DFT results

amorphous HfO₂ with a surface OH density of 6.7 nm⁻², surface O atom (bonded to H and 3 Hf; 3.2 Å below the adsorbate-free surface's top heavy atom) beside reacted HI (split into I (on Hf) and H (on O)), adsorption density 0.84 nm⁻² / r2SCAN on r2SCAN+rVV10 geometries (remark: one small patch, and a learned potential made the glass; other products may be lower) / ground-state QTAIM charge of O -1.36 e / Bader charge on core-ionised O, counting the hole's positive charge -1.03 e
the gas-phase reaction VO(NEtMe)3 → VO(NEtMe)2 + NEtMe / ωB97M(2)//PBE0-D3(BJ) (remark: not checked against measurements) / BDE_298 312.6 kJ mol⁻¹
the reactant complex of the gas-phase reaction HfCl4 + Si(NH2)3 → HfCl3 + SiCl(NH2)3, doublet; second reactant: a molecular model of a K centre, which is a threefold Si with an unpaired electron; surface modeled: silicon nitride / ωB97X-D3(BJ) / integrated spin density on the atoms of reactant 1 0.02
aqueous-phase reaction between H₂O and SiF(OH)₂(OSiH₃) forming SiH₃(OH) and SiF(OH)₃, 1 mol dm⁻³ in pure water, undissociated forms, no explicit solvent / r2SCAN-D4/SMD//B3LYP-D4 (remark: checked against only a few measurements) / reaction free energy at 25 °C 2.5 kJ mol⁻¹
initially bare α-Al2O3(0001), after adsorbing 10.2 HCl per nm², 1.37 nm² cell / RPBE//r2SCAN+rVV10 (remark: a rebuilt layer, which a real surface needn't reach) / change in vacuum level on surface modification, aligned to the potential in the slab interior 2.04 eV
cyclo-CH(CH₂CH₃)CH₂CH₂CH₂CH₂_ads at the Ir(211) surface / RPBE//rev-vdW-DF2 (remark: the same calculation in rev-vdW-DF2 missed its lab check) / energy of adsorption (negative = exothermic) 0.20 eV / E_f (vs. CH₄(g), H₂(g)) 5.87 eV
GaAs(100)-(2×2), ending in As-S pairs, surface S atom (bonded to As and 2 Ga; 0.4 Å below the surface's top heavy atom; one of 4 alike) / r2SCAN on r2SCAN+rVV10 geometries / ground-state QTAIM charge of S -0.76 e / Bader charge on core-ionised S, counting the hole's positive charge -0.52 e
pristine GaP(110), surface P atom (bonded to 3 Ga; level with the surface's top heavy atom; one of 6 alike) / HSE06 ΔSCF on r2SCAN+rVV10 geometries / P 2p3/2 ionization potential (IP, relative to vacuum, aligned to one experimental line) 133.47 eV / P 2p3/2 binding energy shift relative to the substrate peak -0.29 eV
m-ZrO₂, S-on-O substitution, O site surrounded by 3 Zr atoms averaging 2.09 Å away, m_tot(q = +2) = 0 μB, m_tot(q = +1) = 1 μB / DD-r2SCAN (remark: it has rearranged away from the named sites; a lower electronic state was found; one charge is never the lowest (negative U); such values missed their lab check) / relaxation energy in charge state +2, from the equilibrium geometry of charge state +1 2.49 eV / S (q = +2, from the q = +1 geometry) 42 / effective harmonic phonon energy of the q = +2 potential energy curve in the +2/+1 configuration coordinate diagram 58 meV / relaxation energy in charge state +1, from the equilibrium geometry of charge state +2 2.12 eV / S (q = +1, from the q = +2 geometry) 66 / effective harmonic phonon energy of the q = +1 potential energy curve in the +2/+1 configuration coordinate diagram 29 meV
Cl adatom on Al-terminated Al₃Ta(110) / detailed balance with unit sticking on r2SCAN+rVV10//rev-vdW-DF2 (remark: the same calculation in rev-vdW-DF2 missed its lab check on binding energies) / base-10 logarithm of the desorption rate constant in s⁻¹ at 200 °C -27.2 / base-10 logarithm of the desorption rate constant in s⁻¹ at 300 °C -20.0 / base-10 logarithm of the desorption rate constant in s⁻¹ at 400 °C -15.0
a shorted capacitor of polar (Pca21) Hf0.5Zr0.5O2 (001) between Pt(110) electrodes, 8 cation planes thick, ordered alloy, fcc Pt strained to fit the film, abrupt single-domain model, polarization counted from cubic fluorite, at the interface that the polarization points away from / r2SCAN+rVV10 (remark: not checked against measurements; the electrode is strained by up to 5.7%; an electrode reconstructed) / interface distance d from the film's terminal cations to the electrode's first atomic layer 2.86 Å / Δz_buckling (first electrode layer) 0.56 Å / areal charge density σ of the nearer electrode half from Bader analysis 1.21 e/nm² / mean Bader charge on the outermost oxygen atoms of the film -1.10 e / max. height of film O above the film's terminating cation layer 1.34 Å
the aqueous cleavage of the Si-H bond of Si(GeH3)2(SiH3)-H (a cluster model of SiGe) by OH⁻, 3 further explicit waters, etchant at 1 mol/L, associative path / LC-ωPBE-D3(BJ)/SMD//B3LYP-D4 (remark: this method missed its lab check; the change with temperature is unreliable) / decadic logarithm of the Eyring–Polanyi rate per bond in s⁻¹ at 80 °C with etchant at 1 mol dm⁻³ -1.8
the gas-phase dissociative ionization e⁻ + VOF → VF⁺ + O + 2 e⁻ / CCSD(T)//ωB97X-D3(BJ) (remark: not checked against measurements; some of this molecule's thresholds have a large triples correction) / reaction threshold energy from thermochemistry at 0 K 14.04 eV
gas-phase reaction NiI2 → NiI + I / a collision-limit estimate on r2SCAN-D4//PBE0-D3(BJ) (remark: not checked against measurements; spin-orbit coupling is treated only roughly) / log10 of an upper bound on the high-pressure rate constant in s⁻¹ at 200 °C -15.2 / log10 of an upper bound on the high-pressure rate constant in s⁻¹ at 300 °C -9.7 / log10 of an upper bound on the high-pressure rate constant in s⁻¹ at 400 °C -5.8
an O vacancy holding two H in amorphous In-Ga-Zn oxide (In:Ga:Zn = 4:1:1) / r2SCAN (remark: a learned potential made the glass; not checked against measurements) / spread (1σ) over sites in the reaction energy per H of H₂ gas filling the vacancy, with charge +2 empty and 0 filled and the Fermi energy at the CBM 0.35 eV
α-cristobalite SiO₂(101) surface with 4.9 single silanol groups per nm², Hf atom (bonded to 4 Cl, and to 2 O of the surface) of intact adsorbed HfCl4, adsorption density 0.61 nm⁻² / r2SCAN ΔSCF on r2SCAN+rVV10 geometries (remark: not checked against measurements; less sure for a transition metal in a compound) / XPS chemical shift of Hf 4f7/2 vs. Hf bonded to 4 Cl in HfCl₄(g) -0.80 eV / initial-state term of ΔEB(Hf 4f7/2) relative to Hf attached to 4 Cl in HfCl₄ gas -0.03 eV / final-state contribution to the Hf 4f7/2 core-level shift relative to Hf bonded to 4 Cl in gas-phase HfCl₄ -0.77 eV
clean CoSi₂(111) surface with Si–Co–Si trilayer termination, Si atom (in C6H16NSi; bonded to 2 H and N, and to Co and Si of the surface) of reacted SiH3(NiPr2) (split into C6H16NSi (on Co and Si) and H (on Co and Si)), adsorption density 0.91 nm⁻² / r2SCAN on r2SCAN+rVV10 geometries (remark: other products may be lower) / ground-state QTAIM charge of Si 2.04 e / Bader charge on core-ionised Si, counting the hole's positive charge 1.21 e / extra electrons in the adsorbate's Bader volumes with the core hole relative to the ground state (overestimate of charge transfer) 1.02
SiC in P6₃mc, single Shockley stacking fault (1SSF) (4,2) on the (0001) plane, 6H polytype, Zhdanov symbol read towards the Si-terminated face, in-plane biaxial strain of +2% (tensile) / PBEsol on r2SCAN geometries (remark: not checked against measurements) / fault energy per unit area 2.7 mJ/m²
HfCp2Cl2 adsorbed on Co(0001), with a full layer of H in fcc hollows, coverage 1.19 per nm², intact / r2SCAN+rVV10 / closest nonbonded contact between adsorbate H and surface Co 2.97 Å / largest Hf-Cl bond length change, adsorbed minus free molecule 0.019 Å / largest Hf-C bond length change, adsorbed minus free molecule -0.012 Å
Al(Me-amd)I2* on mixed Al/Ir-terminated IrAl(110), Me-amd: N,N'-dimethylacetamidinate / r2SCAN+rVV10//rev-vdW-DF2 (remark: the same calculation in rev-vdW-DF2 missed its lab check on binding energies; an adsorbate has partly split; some starts fell apart, so it may be short-lived) / harmonic-oscillator adsorption free energy at 10 Pa, 200 °C -1.18 eV / harmonic-oscillator adsorption free energy at 10 Pa, 300 °C -0.83 eV / harmonic-oscillator adsorption free energy at 10 Pa, 400 °C -0.48 eV
the gas-phase reaction Zr(OMe)3(SH) → Zr(OMe)3 + SH / ωB97M-V//PBE0-D3(BJ) (remark: not checked against measurements) / BDE_298 381.0 kJ mol⁻¹ / reaction Gibbs energy, ΔrG, at T = 298 K and p = 1 bar 335 kJ mol⁻¹ / reaction Gibbs energy, ΔrG, at T = 500 K and p = 1 bar 302 kJ mol⁻¹ / reaction Gibbs energy, ΔrG, at T = 700 K and p = 1 bar 268 kJ mol⁻¹
Al(CH₂CHCH₂)(N(CH₃)₂)2 on the Al/Co-terminated CoAl(110) surface / rev-vdW-DF2 (remark: this method missed its lab check on binding energies; the program warned about an electronic state) / harmonic-oscillator adsorption free energy at 10 Pa, 200 °C -1.63 eV / harmonic-oscillator adsorption free energy at 10 Pa, 300 °C -1.26 eV / harmonic-oscillator adsorption free energy at 10 Pa, 400 °C -0.89 eV
Al/Ni-terminated NiAl(110) with adsorbed CH₃NC(CH₃)NCH₂ / r2SCAN+rVV10//rev-vdW-DF2 (remark: the same calculation in rev-vdW-DF2 missed its lab check on binding energies) / harmonic-oscillator adsorption free energy at 10 Pa, 200 °C -1.22 eV / harmonic-oscillator adsorption free energy at 10 Pa, 300 °C -0.92 eV / harmonic-oscillator adsorption free energy at 10 Pa, 400 °C -0.62 eV
amorphous In-Ga-Zn oxide (In:Ga:Zn = 1:1:4), Zn atom (bonded to 4 O; 2.64 Å from the defect) at interstitial H (charge -1; as a hydroxyl; nearest metals Ga at 2.5 Å, Zn at 2.6 Å, Zn at 2.6 Å, In at 2.6 Å and Zn at 2.7 Å) / HSE06 on r2SCAN geometries (remark: such values missed their lab check; a learned potential made the glass; it may ionize in a larger cell; metals trap two of the electrons, and in HSE06 such forms are almost never as stable as charge +1; the sign means little, as η is near 1) / ⁶⁷Zn NQCC (C_Q) 24.2 MHz